Computed values

| Formula | Symmetry | Theory | Result |
|---|---|---|---|
| BaAgGa11 | C2/m, #12 | r2SCAN meta-GGA | Drude plasma energy ħΩ_p 5.86 eV; vF,rms 8.84 ×10⁵ m/s; product of electrical resistivity ρ and carrier mean free path λ 13.5 ×10⁻¹⁶ Ω m²; min. plasma freq. 5.09 eV; ħω_p (max) 6.40 eV; resistivity–mean free path product along the best axis 11.4 ×10⁻¹⁶ Ω m² |
| Y4Pd3Ag | Pmm2 | r2SCAN meta-GGA | E_f -0.77 eV per atom |
| Sr3SbP | P21/c | r²SCAN+rVV10 | conduction-band effective mass 0.31 m0 |
| CoRh2Se6 | C2/m, #12 | r2SCAN meta-GGA | C44 49.7 GPa; C55 65.6 GPa; C66 50.2 GPa; C15 18.6 GPa; C25 -8.7 GPa; C35 13.3 GPa |
| Mn6Fe7 | R-3m | r2SCAN meta-GGA | total magnetic moment per atom 0.00 μB/atom |
| AgFeSi2O6 | C2/c, #15 | r²SCAN+U | bulk modulus divided by modulus of rigidity 2.22; longitudinal sound velocity vL 6.77 km s⁻¹; transverse elastic wave velocity vt 3.59 km s⁻¹; Debye-averaged speed of sound 4.01 km s⁻¹; Debye temperature 535 K; lower limit of lattice thermal conductivity 1.6 W m-1 K-1 |
| K3AcU2Te6 | C2/m | r²SCAN+rVV10 | E_f -1.42 eV per atom |
| Na2AgPaSe4 | P2/m | r²SCAN+rVV10 | EFG Vzz (Ag) 1.92 ×10²¹ V/m²; EFG asymmetry (Ag) 0.48 |
| RbBiIF3 | C2/m, #12 | r²SCAN shifted to the HSE06 gap with spin–orbit coupling | static refractive index n(0) 1.94; electronic contribution to the dielectric constant 3.78; refractive index at a wavelength of 589 nm 2.05; birefringence in the long-wavelength limit 0.115; refractive-index anisotropy at 589 nm 0.169; V-number 11 |
| Ta6Zn7 | R-3m, #166 | r2SCAN meta-GGA | interband imaginary permittivity ε″ at 0.5 eV 75; interband imaginary permittivity ε″ at 0.75 eV 53; interband imaginary permittivity ε″ at 1 eV 45; interband imaginary permittivity ε″ at 1.25 eV 35; interband imaginary permittivity ε″ at 1.5 eV 29; interband imaginary permittivity ε″ at 2 eV 23 |
| chi-phase Zr5Re24 | - | r2SCAN meta-GGA | unscreened intraband plasma energy 1.77 eV; solar-weighted absorptance of an optically thick sample 39 %; visible light transmittance of a 10 nm film 11 %; average interband contribution to Im(ε) in the 800–2500 nm range 50 |
| Ag3CoPd3O8 | C2/m, #12 | r²SCAN+U | avg. Bader vol. (Ag) 17.7 Å3; avg. Bader vol. (Co) 7.1 Å3; avg. Bader vol. (Pd) 12.2 Å3; avg. Bader vol. (O) 10.8 Å3 |
| H3O2 | C2/c, #15 | r²SCAN+rVV10 | avg. Bader vol. (H) 1.6 Å3; avg. Bader vol. (O) 16.7 Å3 |
| Li3MnPtO6 | C2 | r2SCAN meta-GGA | total magnetic moment per atom 0.00 μB/atom |
| defect chalcopyrite MnGa2Se4 | - | r2SCAN meta-GGA | C16 1.7 GPa |
| Ag3OsBr2F6 | C2/m, #12 | r2SCAN meta-GGA | occupation n_4d per Ag atom 9.9; occupied Ag 4d band centre relative to the VBM -2.03 eV; occupation n_5d per Os atom 5.0; occupied Os 5d band centre relative to the VBM -5.27 eV; occupation n_4p per Br atom 5.5; occupied Br 4p band centre relative to the VBM -2.57 eV |